Relaxed structures from a DFT study of antisite disorder in Ni3Al (Pm-3m); long-range order parameter 0.90, where 1 is ordered and 0 random, begun with parallel moments

They can include metastable forms, forms that only their symmetry keeps from distorting, and reference structures, such as a clean host or a free molecule. Many lattices were held, and may come from another functional. Learned potentials proposed many of the starting structures, and made any amorphous part.

A periodic cell (52 Al and 156 Ni atoms, net moment 32.3 μB), relaxed in PBEsol with the lattice free:
208
Lattice="0.0004 -10.623 -7.085 0.0001 -7.081 10.6259 -13.8843 0.0003 0.0002" pbc="T T T"
Ni -12.148 -10.633 -5.299
Ni -8.698 -10.603 -5.333
Ni -5.184 -10.606 -5.334
Ni -1.737 -10.637 -5.301
Ni -10.436 -8.84 -5.314
Ni -6.938 -8.846 -5.328
Ni -3.449 -8.845 -5.316
Ni -0.003 -8.838 -5.271
Ni -12.125 -12.409 -3.551
Al -6.942 -10.62 -3.561
Al 0 -10.636 -3.556
Ni -5.194 -8.853 -3.556
Ni -8.686 -8.85 -3.554
Al -6.936 -7.088 -3.554
Ni -8.699 -12.357 -3.548
Ni -5.184 -12.358 -3.547
Ni -1.759 -12.41 -3.549
Al -10.423 -10.607 -3.548
Al -3.46 -10.61 -3.548
Ni -12.166 -8.826 -3.543
Ni -1.721 -8.826 -3.544
Al -10.413 -7.081 -3.545
Al -3.472 -7.089 -3.546
Ni -0.008 -7.063 -3.538
Ni -12.17 -5.32 -3.533
Ni -1.736 -5.303 -3.534
Ni -8.631 -14.141 -1.75
Ni -5.253 -14.141 -1.75
Ni -10.413 -12.39 -1.772
Ni -3.47 -12.39 -1.772
Ni 0.001 -12.397 -1.834
Ni -12.152 -10.618 -1.792
Ni -8.703 -10.611 -1.771
Ni -5.18 -10.612 -1.772
Ni -1.732 -10.62 -1.792
Ni -6.939 -8.887 -1.803
Ni -10.434 -8.841 -1.775
Ni -3.45 -8.844 -1.776
Ni -0.002 -8.828 -1.811
Ni -12.168 -7.071 -1.792
Ni -8.688 -7.093 -1.787
Ni -5.189 -7.095 -1.79
Ni -1.723 -7.072 -1.794
Ni -10.412 -5.323 -1.775
Ni -6.939 -5.319 -1.803
Ni -3.471 -5.305 -1.794
Ni -0.003 -5.297 -1.799
Ni -12.141 -3.546 -1.766
Ni -8.692 -3.545 -1.784
Ni -5.174 -3.545 -1.8
Ni -1.762 -3.546 -1.785
Ni -6.942 -12.337 -1.742
Al 0 -14.077 -0.113
Al 0 -10.688 -0.083
Al -6.94 -7.193 -0.101
Al -0.001 -6.996 -0.054
Al -6.936 -3.457 -0.099
Al -10.419 -14.179 0.002
Al -3.465 -14.176 0.002
Ni -12.139 -12.39 -0.017
Ni -8.708 -12.373 0.017
Ni -5.176 -12.372 0.015
Ni -1.745 -12.391 -0.02
Al -10.451 -10.606 0.004
Al -6.942 -10.626 0.003
Al -3.432 -10.606 0.001
Ni -8.702 -8.872 -0.004
Ni -5.18 -8.871 -0.006
Ni -12.232 -8.838 0.005
Ni -1.653 -8.836 0.001
Al -10.421 -7.087 0.004
Al -3.464 -7.084 -0.001
Ni -12.134 -5.307 0.007
Ni -8.622 -5.324 -0.026
Ni -5.254 -5.323 -0.024
Ni -1.757 -5.304 0.008
Al -10.386 -3.551 0.004
Al -3.499 -3.552 0.01
Al -0.004 -3.56 0.013
Ni -12.142 -1.798 0.009
Ni -5.183 -1.752 -0.014
Ni -1.749 -1.802 0.009
Ni -8.694 -1.75 -0.015
Al -6.941 -14.053 0.109
Al -0.001 -0.102 0.098
Al -6.939 -5.324 1.747
Ni -6.939 -1.713 1.733
Ni -10.475 -15.929 1.773
Ni -6.938 -15.92 1.797
Ni -3.409 -15.926 1.774
Al -0.002 -15.941 1.756
Ni -12.217 -14.153 1.763
Ni -8.707 -14.155 1.791
Ni -5.175 -14.153 1.792
Ni -1.668 -14.151 1.764
Ni -10.443 -12.393 1.779
Ni -6.939 -12.358 1.808
Ni -3.442 -12.392 1.776
Ni -0.002 -12.363 1.779
Ni -12.196 -10.626 1.784
Ni -8.708 -10.624 1.777
Ni -5.172 -10.624 1.773
Ni -1.691 -10.626 1.783
Ni -6.938 -8.912 1.75
Ni -10.451 -8.849 1.769
Ni -3.434 -8.848 1.765
Ni -12.173 -7.055 1.793
Ni -8.631 -7.114 1.756
Ni -5.249 -7.115 1.756
Ni -1.714 -7.055 1.793
Ni -10.348 -5.318 1.768
Ni -3.535 -5.318 1.771
Ni -0.003 -5.318 1.8
Ni -12.122 -3.56 1.781
Ni -1.766 -3.562 1.782
Ni -8.618 -3.525 1.751
Ni -5.261 -3.526 1.755
Ni -10.407 -1.769 1.764
Ni -3.477 -1.772 1.766
Ni -0.002 -1.819 1.803
Al -0.003 -8.837 1.9
Al -10.452 -17.693 3.532
Al -6.94 -17.683 3.523
Ni -8.706 -15.923 3.536
Ni -5.176 -15.923 3.536
Al -10.461 -14.163 3.541
Al -6.941 -14.155 3.54
Al -3.425 -14.16 3.544
Ni -5.178 -12.386 3.548
Al -10.433 -10.626 3.541
Al -3.45 -10.625 3.534
Ni -8.708 -8.885 3.544
Ni -5.168 -8.887 3.542
Al -6.94 -7.281 3.549
Al -10.369 -7.071 3.538
Al -3.515 -7.074 3.541
Ni -12.135 -5.328 3.541
Ni -8.554 -5.318 3.545
Ni -5.327 -5.32 3.547
Ni -1.751 -5.33 3.543
Al -10.359 -3.56 3.537
Al -3.525 -3.56 3.54
Al -0.001 -3.556 3.542
Al -6.942 -3.347 3.544
Ni -12.224 -15.934 3.552
Ni -1.662 -15.934 3.553
Al -0.001 -14.081 3.624
Ni -12.18 -12.364 3.551
Ni -8.698 -12.389 3.55
Ni -1.713 -12.364 3.55
Al -6.937 -10.622 3.558
Ni -0.008 -10.647 3.591
Ni -12.148 -8.841 3.581
Ni -1.743 -8.843 3.579
Ni -0.001 -7.048 3.58
Ni -12.175 -14.155 5.348
Ni -8.689 -14.159 5.304
Ni -5.188 -14.16 5.305
Ni -1.717 -14.156 5.347
Ni -10.43 -12.396 5.315
Ni -6.94 -12.392 5.312
Ni -3.454 -12.376 5.334
Ni -12.168 -10.621 5.306
Ni -8.695 -10.636 5.321
Ni -5.168 -10.634 5.339
Ni -1.736 -10.622 5.322
Ni -10.406 -8.854 5.324
Ni -6.939 -8.907 5.349
Ni -3.478 -8.871 5.342
Ni -0.002 -8.868 5.258
Ni -12.143 -7.074 5.282
Ni -8.63 -7.103 5.335
Ni -5.247 -7.101 5.339
Ni -1.75 -7.072 5.285
Ni -10.358 -5.317 5.311
Al -6.941 -5.306 5.348
Ni -3.526 -5.315 5.313
Ni -0.003 -5.316 5.275
Ni -12.119 -3.551 5.289
Ni -1.766 -3.549 5.288
Ni -0.003 -12.373 5.358
Al -0.006 -7.18 6.983
Ni -8.686 -12.401 7.075
Ni -5.178 -12.383 7.075
Al -13.88 -10.598 7.089
Al -10.424 -10.636 7.084
Al -6.946 -10.632 7.093
Ni -3.454 -10.638 7.081
Ni -12.144 -8.862 7.079
Ni -8.7 -8.865 7.092
Ni -5.167 -8.88 7.093
Ni -1.759 -8.878 7.08
Al -10.423 -7.064 7.089
Al -3.461 -7.058 7.089
Ni -12.204 -5.317 7.06
Ni -8.637 -5.305 7.115
Ni -5.243 -5.302 7.115
Ni -1.686 -5.313 7.061
Al -6.937 -7.167 7.181
Ni -3.454 -8.873 8.837
Ni -6.937 -8.849 8.85
Ni -1.675 -7.101 8.849
Ni -10.432 -8.854 8.853
Ni -0.002 -8.887 8.86
Ni -12.215 -7.103 8.851
Ni -8.706 -7.07 8.864
Ni -5.17 -7.069 8.863
Al -3.431 -7.073 10.614

A periodic cell (52 Al and 156 Ni atoms, net moment 32 μB), relaxed in PBEsol with the lattice free:
208
Lattice="-10.4279 -7.0854 -3.5469 -6.9521 3.5439 10.638 -3.4768 10.628 -7.0913" pbc="T T T"
Ni -12.198 3.513 -8.874
Ni -10.443 5.224 -8.874
Al -10.432 6.955 -7.179
Ni -12.127 -1.712 -7.085
Ni -12.162 1.762 -7.085
Al -13.917 3.514 -7.081
Al -10.43 3.52 -7.088
Ni -12.182 5.268 -7.092
Ni -8.663 5.259 -7.093
Al -6.995 7.08 -7.07
Ni -5.219 8.816 -7.081
Ni -10.368 -1.749 -5.318
Ni -12.13 0.023 -5.303
Ni -8.586 0.032 -5.325
Ni -13.907 1.763 -5.303
Ni -10.393 1.783 -5.317
Ni -15.669 3.536 -5.298
Ni -12.167 3.517 -5.311
Ni -8.636 3.533 -5.333
Ni -13.895 5.287 -5.308
Ni -10.422 5.257 -5.316
Ni -6.946 5.3 -5.334
Ni -12.099 7.044 -5.312
Ni -8.755 7.049 -5.307
Ni -5.226 7.097 -5.33
Ni -7.014 8.823 -5.282
Ni -3.491 8.825 -5.334
Ni -5.224 10.609 -5.297
Al -10.424 -3.539 -3.558
Ni -15.657 5.294 -3.551
Al -13.877 7.074 -3.561
Ni -8.619 -1.768 -3.543
Ni -12.129 -1.733 -3.529
Al -13.9 0.023 -3.517
Al -10.374 0.012 -3.548
Al -6.894 0.114 -3.461
Ni -15.67 1.797 -3.536
Ni -12.141 1.773 -3.538
Ni -8.648 1.801 -3.544
Ni -5.076 1.802 -3.543
Al -13.898 3.526 -3.539
Al -10.407 3.535 -3.545
Al -6.89 3.547 -3.539
Al -3.468 3.765 -3.549
Ni -12.162 5.277 -3.537
Ni -8.663 5.281 -3.535
Ni -5.233 5.368 -3.541
Al -6.985 7.09 -3.536
Al -3.472 7.1 -3.531
Ni -12.106 8.845 -3.529
Ni -8.755 8.85 -3.517
Ni -5.233 8.847 -3.538
Al -6.98 10.623 -3.547
Al -10.422 6.972 -3.444
Ni -10.443 -5.331 -1.765
Ni -8.707 -3.57 -1.779
Ni -10.391 -1.767 -1.771
Ni -6.943 -1.785 -1.775
Ni -12.131 0.01 -1.758
Ni -8.665 0.017 -1.777
Ni -5.148 -0.009 -1.753
Ni -13.904 1.775 -1.766
Ni -10.399 1.79 -1.757
Ni -6.875 1.84 -1.762
Ni -15.665 3.548 -1.793
Ni -12.142 3.533 -1.751
Ni -8.673 3.542 -1.751
Ni -1.773 3.589 -1.757
Ni -17.391 5.306 -1.802
Ni -13.902 5.3 -1.783
Ni -6.939 5.316 -1.757
Ni -15.637 7.07 -1.798
Ni -12.169 7.077 -1.762
Ni -5.233 7.102 -1.756
Ni -13.907 8.843 -1.788
Ni -6.959 12.393 -1.751
Ni -12.134 -3.534 -1.748
Ni -13.893 -1.726 -1.724
Al -3.465 1.79 -1.739
Ni -5.14 3.592 -1.747
Ni -10.415 5.267 -1.727
Ni -3.463 5.395 -1.738
Ni -8.682 7.081 -1.743
Ni -10.433 8.858 -1.74
Ni -6.966 8.88 -1.746
Ni -8.675 10.642 -1.74
Al -6.925 0.105 -0.082
Ni -12.161 -5.326 0.015
Al -10.394 -3.55 0.017
Al -13.897 -3.54 0.004
Ni -12.132 -1.773 0.007
Ni -8.616 -1.784 -0.009
Ni -5.284 -1.799 0.006
Al -13.904 0.008 0.01
Al -10.378 -0.023 -0.002
Al -0.049 -0.003 -0.004
Ni -15.665 1.782 -0.006
Ni -12.132 1.779 -0.014
Ni -8.686 1.802 -0.006
Ni -5.138 1.8 0.034
Ni -1.795 1.777 0.03
Al -13.916 3.543 -0.014
Ni -10.417 3.535 -0.006
Al -17.376 3.568 -0.003
Al -6.915 3.556 0.015
Ni -19.152 5.301 -0.009
Ni -15.64 5.319 -0.014
Ni -12.154 5.298 -0.016
Ni -8.694 5.295 0.004
Ni -5.215 5.348 0.028
Al -17.393 7.06 -0.02
Al -13.901 7.084 -0.027
Al -10.43 7.103 0.003
Al -6.955 7.086 0.01
Ni -15.639 8.816 -0.016
Ni -12.184 8.867 -0.008
Ni -8.675 8.89 0.002
Al -10.445 10.641 -0.017
Ni -6.964 10.644 0.007
Ni -8.697 12.4 -0.002
Al -3.499 -0.103 0.116
Al -3.456 3.664 0.117
Ni -13.912 -1.802 1.738
Ni -12.143 -0.022 1.744
Ni -13.91 1.764 1.733
Ni -10.422 1.756 1.72
Ni -12.152 3.536 1.714
Ni -8.709 3.545 1.744
Ni -10.431 5.307 1.72
Ni -13.885 5.356 1.746
Ni -12.148 -3.548 1.77
Ni -10.363 -1.783 1.769
Al -6.952 -1.788 1.781
Ni -15.683 -0.005 1.759
Ni -8.617 0.008 1.771
Ni -5.281 0.011 1.799
Ni -17.377 1.799 1.766
Ni -6.945 1.808 1.784
Ni -3.476 1.779 1.817
Ni -19.118 3.567 1.753
Ni -15.635 3.558 1.756
Ni -5.217 3.568 1.806
Ni -17.372 5.325 1.769
Ni -6.968 5.323 1.778
Ni -15.611 7.072 1.778
Ni -12.179 7.104 1.761
Ni -8.69 7.102 1.753
Ni -5.235 7.102 1.791
Ni -13.908 8.833 1.786
Ni -10.431 8.918 1.754
Ni -6.963 8.894 1.755
Ni -15.648 10.588 1.773
Ni -12.175 10.626 1.787
Ni -8.697 10.649 1.763
Ni -10.458 12.376 1.784
Al -13.921 -0.111 3.438
Al -10.465 3.444 3.448
Al -13.872 3.634 3.439
Al -10.421 7.197 3.439
Al -13.917 -3.535 3.53
Ni -15.692 -1.789 3.534
Ni -12.153 -1.797 3.52
Al -10.427 -0.019 3.52
Ni -12.234 1.743 3.511
Ni -15.586 1.774 3.523
Ni -8.71 1.77 3.544
Ni -8.772 5.321 3.521
Ni -15.596 5.353 3.541
Ni -12.106 5.352 3.514
Ni -13.866 7.097 3.536
Al -6.992 7.097 3.545
Ni -12.178 8.888 3.534
Ni -8.695 8.913 3.532
Ni -10.435 10.641 3.529
Al -17.406 0.006 3.551
Ni -5.221 1.794 3.566
Al -17.33 3.567 3.552
Al -6.995 3.559 3.554
Ni -5.245 5.325 3.558
Al -6.953 0.088 3.651
Ni -15.687 -3.55 5.306
Ni -17.451 -1.777 5.319
Ni -13.923 -1.817 5.3
Ni -15.611 -0.026 5.307
Ni -12.235 -0.044 5.298
Ni -8.713 -0.003 5.321
Ni -10.489 1.717 5.285
Al -13.906 1.756 5.306
Ni -6.982 1.8 5.348
Ni -12.175 3.539 5.295
Ni -8.781 3.522 5.305
Ni -5.247 3.556 5.322
Al -10.433 5.331 5.292
Ni -7.035 5.318 5.316
Ni -13.829 5.363 5.296
Ni -12.114 7.125 5.281
Ni -8.742 7.129 5.302
Ni -10.423 8.944 5.275
Ni -15.683 -1.809 7.077
Al -10.464 -0.013 7.082
Ni -12.247 1.732 7.093
Ni -8.707 1.739 7.091
Al -10.463 3.35 7.085
Al -7.024 3.554 7.1
Ni -8.82 5.327 7.09
Al -13.924 -0.127 7.167
Ni -10.46 1.712 8.895
Ni -8.771 3.519 8.884

A periodic cell (52 Al and 156 Ni atoms, net moment 33.4 μB), relaxed in PBEsol with the lattice free:
208
Lattice="-3.526 10.5219 0.0005 0.0006 -0.0005 -14.0983 -14.1088 -3.5089 0.0004" pbc="T T T"
Al -10.611 -0.01 -14.094
Al -7.039 0.021 -14.096
Ni -12.378 1.751 -14.095
Ni -8.825 1.754 -14.075
Al -10.584 3.514 -14.066
Al -7.048 3.506 -14.062
Al -10.568 7.003 -14.074
Al -7.032 6.992 -14.088
Ni -8.784 8.769 -14.091
Ni -8.806 5.247 -14.045
Ni -10.62 -1.745 -12.363
Ni -7.048 -1.72 -12.381
Ni -8.835 -0.01 -12.354
Ni -5.253 0.005 -12.355
Ni -1.729 0.002 -12.352
Ni -14.142 5.259 -12.363
Ni -15.923 7.014 -12.378
Ni -12.375 7.021 -12.374
Ni -5.256 7.01 -12.351
Ni -7.008 8.777 -12.356
Ni -3.514 8.761 -12.357
Ni -14.122 -1.734 -12.333
Ni -12.398 -0.001 -12.329
Ni -14.133 1.745 -12.324
Ni -10.611 1.736 -12.339
Ni -7.038 1.731 -12.341
Ni -3.494 1.757 -12.345
Ni -15.876 3.51 -12.346
Ni -12.383 3.515 -12.347
Ni -8.819 3.481 -12.272
Ni -5.253 3.498 -12.341
Ni -1.748 3.513 -12.322
Ni -7.017 5.248 -12.282
Ni -10.599 5.252 -12.287
Ni -3.511 5.258 -12.343
Ni -8.771 7.021 -12.312
Al -14.235 7.023 -10.676
Al -10.579 7.129 -10.702
Ni -8.863 -1.78 -10.609
Ni -12.401 -1.73 -10.586
Ni -14.143 -0.001 -10.582
Al -10.609 -0.024 -10.588
Al -7.047 -0.013 -10.59
Al -3.47 -0.004 -10.588
Ni -15.855 1.746 -10.567
Ni -12.419 1.718 -10.579
Ni -8.829 1.711 -10.581
Ni -5.232 1.717 -10.579
Ni -1.736 1.773 -10.575
Al -10.701 3.424 -10.576
Al -6.942 3.395 -10.578
Al -14.122 3.542 -10.568
Al -3.519 3.506 -10.565
Al -8.795 5.245 -10.586
Ni -15.894 5.251 -10.571
Ni -12.391 5.327 -10.593
Ni -5.252 5.253 -10.565
Al -17.624 7.012 -10.574
Al -3.517 7.006 -10.563
Al -6.932 7.1 -10.578
Ni -8.774 8.799 -10.596
Ni -5.228 8.788 -10.574
Ni -12.42 -0.011 -8.851
Ni -10.614 1.707 -8.853
Ni -8.823 3.477 -8.889
Ni -7.037 5.239 -8.865
Ni -10.59 5.32 -8.892
Ni -8.783 7.03 -8.885
Ni -10.565 8.743 -8.853
Ni -10.628 -1.812 -8.818
Ni -14.122 -1.74 -8.821
Ni -8.836 -0.057 -8.839
Ni -5.23 -0.003 -8.837
Ni -1.737 0 -8.799
Ni -7.047 1.726 -8.821
Ni -14.119 1.753 -8.82
Ni -3.495 1.759 -8.803
Ni -15.862 3.522 -8.788
Ni -5.268 3.492 -8.796
Ni -1.736 3.515 -8.821
Ni -12.382 3.555 -8.815
Ni -14.13 5.336 -8.79
Ni -3.511 5.259 -8.787
Ni -15.908 7.014 -8.794
Al -12.375 7.045 -8.823
Ni -5.272 7.008 -8.787
Ni -7.013 8.778 -8.806
Ni -3.518 8.759 -8.786
Al -6.956 -0.022 -7.15
Al -10.578 3.411 -7.173
Al -10.698 -0.029 -7.145
Ni -8.83 1.662 -7.087
Ni -12.38 1.751 -7.056
Al -7.092 3.479 -7.063
Ni -8.876 5.242 -7.107
Al -7.074 6.983 -7.06
Al -10.465 7.143 -7.055
Ni -8.756 8.791 -7.057
Ni -12.391 -1.763 -7.03
Ni -8.833 -1.747 -7.046
Al -14.118 0.005 -7.042
Al -3.498 0.013 -7.038
Ni -15.852 1.765 -7.029
Ni -5.271 1.755 -7.049
Ni -1.741 1.76 -7.032
Al -14.084 3.549 -7.028
Al -3.508 3.512 -7.038
Ni -5.3 5.244 -7.041
Ni -15.874 5.268 -7.014
Ni -12.284 5.339 -7.044
Al -3.527 7.01 -7.026
Ni -5.287 8.761 -7.031
Al -3.533 10.513 -7.029
Al -14.184 7.037 -6.924
Ni -7.027 -1.67 -5.27
Ni -12.404 -0.008 -5.258
Al -8.822 -0.002 -5.284
Ni -5.248 0.01 -5.279
Ni -1.745 -0.003 -5.252
Ni -10.613 1.667 -5.294
Ni -7.049 1.687 -5.296
Ni -14.102 1.753 -5.264
Ni -3.513 1.77 -5.276
Ni -8.891 3.43 -5.301
Ni -15.856 3.517 -5.267
Ni -12.279 3.506 -5.288
Ni -5.304 3.5 -5.294
Ni -1.728 3.514 -5.258
Ni -7.118 5.23 -5.298
Al -10.556 5.253 -5.278
Ni -3.522 5.254 -5.281
Ni -8.839 7.026 -5.262
Ni -5.305 6.99 -5.283
Ni -7.045 8.763 -5.277
Ni -14.118 -1.765 -5.235
Ni -10.599 -1.702 -5.238
Ni -14.053 5.293 -5.242
Ni -15.895 7.015 -5.213
Ni -12.286 7.075 -5.243
Ni -3.529 8.776 -5.248
Ni -12.378 -1.773 -3.512
Ni -8.837 -1.696 -3.493
Ni -14.115 -0.011 -3.521
Al -3.526 0.007 -3.517
Ni -0.01 -0.001 -3.516
Ni -15.846 1.747 -3.531
Ni -12.388 1.739 -3.514
Ni -8.824 1.685 -3.498
Ni -5.285 1.767 -3.519
Ni -1.734 1.756 -3.524
Al -14.08 3.53 -3.53
Al -7.093 3.482 -3.538
Al -3.53 3.512 -3.53
Ni -8.874 5.241 -3.506
Ni -5.309 5.239 -3.536
Ni -15.858 5.292 -3.528
Ni -12.286 5.29 -3.512
Ni -14.095 7.039 -3.52
Al -7.063 6.986 -3.518
Al -3.53 6.995 -3.534
Ni -8.781 8.772 -3.501
Ni -5.281 8.768 -3.524
Al -10.681 0.013 -3.415
Al -6.958 0.001 -3.412
Al -10.582 3.391 -3.429
Al -10.566 7.13 -3.421
Ni -14.121 -1.76 -1.803
Ni -10.601 -1.777 -1.77
Ni -12.416 0 -1.753
Ni -1.744 -0.002 -1.793
Ni -14.12 1.747 -1.785
Ni -3.513 1.766 -1.77
Ni -15.867 3.508 -1.79
Ni -5.292 3.506 -1.763
Ni -1.734 3.511 -1.795
Ni -14.102 5.294 -1.796
Ni -3.521 5.253 -1.783
Ni -15.881 7.013 -1.808
Ni -12.365 7.029 -1.761
Ni -5.284 6.996 -1.773
Ni -7.035 8.76 -1.755
Ni -3.524 8.777 -1.806
Ni -7.04 -1.736 -1.701
Ni -8.829 0.006 -1.723
Ni -5.243 0.009 -1.726
Ni -10.605 1.737 -1.704
Ni -7.051 1.768 -1.736
Ni -12.362 3.512 -1.749
Ni -8.82 3.495 -1.727
Ni -7.061 5.237 -1.749
Ni -10.577 5.261 -1.732
Ni -8.799 7.004 -1.733
Ni -12.381 -1.754 -0.014
Ni -8.837 -1.754 -0.002
Al -14.133 0.007 0
Al -3.493 0.004 -0.004
Al -0.009 -0.001 -0.028
Ni -5.263 1.763 0
Ni -1.748 1.761 -0.017
Al -14.127 3.511 -0.017
Al -3.509 3.512 -0.012
Ni -15.883 5.262 -0.031
Ni -12.365 5.263 0
Ni -5.271 5.253 -0.004
Ni -1.765 5.263 -0.019
Al -14.132 7.014 -0.007
Al -3.521 7.01 -0.024
Ni -5.266 8.763 -0.017
